Computed values

A (010)-oriented surface of Ca2CrNbO6 (space group No. 14) (film thickness 8.2 Å) was studied in DFT-HSE06 (remark: not the ground state), where its calculated electronic band gap equals 2.92 eV.
Within DFT-PBEsol, a Zr-on-Al substitution (site 1 of 2) in D022 titanium trialuminide (space group No. 139) (1 out of 27) is found to have an energy of substitution of 0.44 eV.